Calculated properties

With r2SCAN ΔSCF on r2SCAN+rVV10 geometries, we obtain for a C atom (bonded to H, O and 2 C) of intact adsorbed AlMe2(OiPr) on dehydrated amorphous SiO2 with strained, exposed Si sites and 1.4 free OH/nm² (adsorbed at an areal density of 0.69/nm²) (remark: its lab check passed, but had no case like this; one small patch, and a learned potential made the glass; the surface is metastable, as it has a lower form; at best metastable, as a reacted form is lower) a C 1s binding energy (referenced to the vacuum level of the adsorbate-free surface, calibrated to one measured line) of 292.77 eV. With PBEsol ΔSCF on r2SCAN+rVV10 geometries, we obtain for a C atom (in C6H19N2Si, which has no bond to the surface; bonded to 3 H and Si; C-Si 1.84 Å) of reacted SiMe2(NMe2)2 (turned into C6H19N2Si (with H from the slab, with no bond to the surface)) on Ru(0001) fully covered with fcc-site H (adsorbed at an areal density of 0.99/nm²) (remark: its lab check passed, but had no case like this; other products may be lower; the hole is probably overscreened in this small cell; a charge-transfer final state, so the main line may lie higher) a C 1s binding energy (referenced to the Fermi level, calibrated to one measured line) of 285.55 eV. Calculations on a C atom (bonded to 3 H and Ga; C-Ga 1.96 Å) of intact adsorbed GaMe3 on clean m-HfO2(-111) (adsorbed at an areal density of 0.76/nm²) with r2SCAN ΔSCF on r2SCAN+rVV10 geometries (remark: its lab check passed, but had no case like this) yield a C 1s binding energy (referenced to the vacuum level of the adsorbate-free surface, calibrated to one measured line) of 288.36 eV.